L-Mg<sub>2</sub>NF(110), 4.4 Å thick film / HSEsol / E<sub>vac</sub> − E<sub>VBM</sub> 4.8 eV
rhombohedral InBiTe<sub>2</sub>(11-20) in R-3m, 4.5 Å thick film / v2-sregTM / E<sub>vac</sub> − E<sub>VBM</sub> 4.5 eV
tetragonal TiPtO<sub>4</sub>(110) in I4<sub>1</sub>md, 13.8 Å thick film / PBEsol / E<sub>vac</sub> − E<sub>VBM</sub> 6.9 eV
SrMgSi in Pnma, (100) surface, 7.7 Å film / HSE12s / E<sub>vac</sub> − E<sub>VBM</sub> 3.5 eV